According to r2SCAN meta-GGA, MgPd2Zn (Cmmm) has a formation energy of -0.66 eV/atom. According to BEEF-vdW, CdAlGaSe3Te (P1) has a formation energy of -0.64 eV/atom. At the DFT-LDA level, In3GaAlAs5 (R3m) (remark: doubtful: it includes the strain energy of another functional's geometry) shows a formation energy of -0.27 eV/atom. According to TM, Sr4Sb2O (I4mm) (remark: doubtful) has a formation energy of -1.65 eV/atom. At the DFT (PBEsol) level, Cs3H2F (Immm) shows a formation energy of -1.02 eV/atom. According to HSE06 hybrid DFT, Mg2CaI6 (C2/m) (remark: doubtful: it includes the strain energy of another functional's geometry) has a formation energy of -1.47 eV/atom. At the vdW-DF3-opt1 level, Cd5MgS5Se (P3m1) (remark: doubtful: it includes the strain energy of another functional's geometry) shows a formation energy of -0.80 eV/atom. According to r2SCAN meta-GGA, InAuZrCl6 (P3m1) has a formation energy of -1.37 eV/atom. According to r²SCAN+D3(BJ)-ATM, AgCuCdSiSe4 (I-4) has a formation energy of -0.44 eV/atom. At the DFT (PBEsol) level, InGaAl2P4 (Amm2) shows a formation energy of -0.42 eV/atom. At the rev-vdW-DF2 level, Mo5Ge2Si3 (P4/mmm) shows a formation energy of -0.01 eV/atom. At the mBEEF level, CaCuGa2Si (Imm2) (remark: doubtful: it includes the strain energy of another functional's geometry) shows a formation energy of -0.37 eV/atom. At the DFT (PBEsol) level, KAgF2 (P63/mmc) shows a formation energy of -1.76 eV/atom. According to r2SCAN meta-GGA, PtNiAl2 (Cm) has a formation energy of -0.80 eV/atom. According to r2SCAN meta-GGA, Ti2Zn3Ga (Pmm2) has a formation energy of -0.32 eV/atom. According to DFT (PBEsol), Mg2Pb4S5Se (Pmm2) has a formation energy of -0.80 eV/atom.